DFT results

BaPbLu4O8 (Amm2, No. 38), -3% equibiaxial strain in (001) by DFT-r2SCAN → maximum first-shell bond length around lead 2.410 angstrom, strain along the (001) plane normal 2.537 %
BaPb2F6 (Immm, No. 71) by DFT-r2SCAN → maximum first-shell bond length around lead 2.588 angstrom
PbCl2 (P21/m), +0.5% biaxial strain in the (100) plane by DFT-HSE06 → maximum first-shell bond length around lead 3.111 angstrom, strain along the (100) plane normal -0.492 %
Sn4PbS2Se3 (Imm2), at 3 GPa by DFT-r2SCAN → maximum first-shell bond length around lead 3.017 angstrom, ΔV/V -6.577 %
CaPb2SnTe4 (P2/m, No. 10), uniaxially strained by +2.4% along [001] by DFT-HSE06 → maximum first-shell bond length around lead 3.292 angstrom, mean transverse strain ε_trans -0.724 %
Pb2Cd2S3Te (Pm, No. 6), uniaxially strained by +1.5% along [010] by DFT-r2SCAN → maximum first-shell bond length around lead 3.101 angstrom, mean transverse strain ε_trans -0.459 %